Simulation summary

a free-standing (100) film of 2 cation layers cut from α-PbO2-type (Pbcn) TiO2, indexed on a 4.5 × 5.5 × 4.9 Å cell, bare by r2SCAN+rVV10 (remark: not checked against measurements; the film left that phase as it relaxed, and what it became depends on the search) -> excess stress per face along the cell's 4.88 Å edge (positive if tensile) -5.59 N/m, excess stress per face perpendicular to the cell's 4.88 Å edge (positive if tensile) -1.81 N/m, magnitude of the shear excess stress per face along the cell's 4.88 Å edge 0.00 N/m